Calculated properties

When Re on the Sb site (next to 6 Se) in Sb2Se2Te (#160) (doped with 25% rhenium) is calculated with r2SCAN (remark: doubtful), the total magnetic moment per cell is 0.167 μB and the largest local magnetic moment (spin contribution) is 0.135 μB.
When Na on the Mo site (6-fold site) in β′-molybdenum(VI) oxide (#14) (1/8 substitution) is calculated with PBEsol (remark: doubtful), the total magnetic moment per cell is 1 μB and the largest local magnetic moment (spin contribution) is 1.058 μB.
When Bi substituting for Mo in W2MoTe6 (P-6m2) (1 in 4) is calculated with PBEsol+SOC (remark: doubtful: the moment doesn't fit the electron count, so bands are partly filled on this k-mesh), the total magnetic moment per cell is 1.562 μB, the largest local magnetic moment (spin contribution) is 0.266 μB and the highest atom-resolved orbital moment m_L in absolute value is 0.048 μB.
We ran r2SCAN on F substituting for O in Sr2ScRuO6 (R-3) (1 in 18) (remark: not the ground state; doubtful: two programs disagree under PBEsol) and found that its total magnetic moment per cell is 8 μB.
We ran HISS on N on the O site (site 4 of 4) in FeNaSO4F (#2) (1/16 substitution) and found that its total magnetic moment per cell is 1 μB and its largest local magnetic moment (spin contribution) is 4.139 μB.
When Y on the Bi site in α-BFO (1/8 substitution) is calculated with PBEsol, the total magnetic moment per cell is 0.000 μB and the largest local magnetic moment (spin contribution) is 3.534 μB.
When a neutral Co antisite on the Y site in NiCoY2O6 (#148) (supercell size: 40 atoms) is calculated with AK13 (remark: doubtful: the moment doesn't fit the electron count, so bands are partly filled on this k-mesh), the total magnetic moment per cell is 14.91 μB and the largest local magnetic moment (spin contribution) is 2.775 μB.
When I on the Se site in GaCuMg2Se4 (#121) (1/20 substitution) is calculated with r2SCAN, the total magnetic moment per cell is 0.926 μB and the largest local magnetic moment (spin contribution) is 0.238 μB.
When Ag on the Cd site in Cd2KCsSb2 (#164) (1/8 substitution) is calculated with PBEsol (remark: doubtful), the total magnetic moment per cell is 0.288 μB and the largest local magnetic moment (spin contribution) is 0.031 μB.
We ran r²SCAN+rVV10 on Cr on the Cd site in cadmium selenide (CdSe) (#225) (1/27 substitution) (remark: doubtful: the moment doesn't fit the electron count, so bands are partly filled on this k-mesh) and found that its total magnetic moment per cell is 3.231 μB and its largest local magnetic moment (spin contribution) is 3.162 μB.
We ran LDA on Pb substituting for Al in AgZn2AlO4 (I-42m) (1 in 4) (remark: doubtful) and found that its total magnetic moment per cell is 0.104 μB and its largest local magnetic moment (spin contribution) is 0.035 μB.
We ran AK13 on Mg on the In site in IGZO (InGaZnO4) (#160) (1/4 substitution) and found that its total magnetic moment per cell is 0.999 μB and its largest local magnetic moment (spin contribution) is 0.095 μB.
We ran PBEsol on a neutral H vacancy in Rb2KTeH (P4/mmm) (40-atom cell) and found that its total magnetic moment per cell is 1 μB and its largest local magnetic moment (spin contribution) is 0.021 μB.
We ran r2SCAN on a neutral Ga vacancy (site 1 of 3) in Ga3Al4P6As (Cm) (28-atom cell) (remark: doubtful: the moment doesn't fit the electron count, so bands are partly filled on this k-mesh) and found that its total magnetic moment per cell is 2.185 μB and its largest local magnetic moment (spin contribution) is 0.397 μB.
We ran PBEsol on a neutral Br vacancy (14-fold site) in BaHBr2 (P2/m) (32-atom cell) and found that its total magnetic moment per cell is 1 μB and its largest local magnetic moment (spin contribution) is 0.042 μB.
We ran r²SCAN+rVV10 on Ag on the Zn site in ZnCo3Sc4 (#123) (1/4 substitution) (remark: doubtful) and found that its total magnetic moment per cell is 3.541 μB.
We ran LDA on P substituting for O (2-fold site) in Al5N3O3 (Pmm2) (1 in 12) and found that its total magnetic moment per cell is 1 μB and its largest local magnetic moment (spin contribution) is 0.802 μB.
We ran PBEsol+SOC on Mg on the Mn site in β-Al9Mn3Si (1/6 substitution) (remark: doubtful: the moment doesn't fit the electron count, so bands are partly filled on this k-mesh) and found that its total magnetic moment per cell is 4.583 μB, its largest local magnetic moment (spin contribution) is 1.196 μB and its highest atom-resolved orbital moment m_L in absolute value is 0.017 μB.
When As on the O site (site 3 of 3) in thortveitite-type indium disilicate (1/28 substitution) is calculated with r2SCAN, the total magnetic moment per cell is 1 μB and the largest local magnetic moment (spin contribution) is 0.343 μB.
When Cu on the Zn site (6-fold site) in zinc orthotitanate (Zn2TiO4) (#95) (1/8 substitution) is calculated with r²SCAN+D3(BJ), the total magnetic moment per cell is 1 μB and the largest local magnetic moment (spin contribution) is 0.676 μB.
When Ru substituting for Ag in AgNCO (P21/m) (1 in 8) is calculated with r²SCAN+rVV10, the total magnetic moment per cell is 3 μB.
We ran v2-sregTM on Hg on the Ga site in D03 GaFe3 (#225) (doped with 25% mercury) and found that its total magnetic moment per cell is 26.41 μB and its largest local magnetic moment (spin contribution) is 2.433 μB.
When As on the Se site (site 7 of 7) in Zn4Mg3Se7 (#160) (1/21 substitution) is calculated with PBEsol, the total magnetic moment per cell is 1 μB and the largest local magnetic moment (spin contribution) is 0.365 μB.
We ran optB88-vdW on a neutral Zr-on-Ru antisite in ZrRuIrAl (F-43m) (32-atom cell) (remark: doubtful: the moment doesn't fit the electron count, so bands are partly filled on this k-mesh) and found that its total magnetic moment per cell is 2.385 μB and its largest local magnetic moment (spin contribution) is 0.965 μB.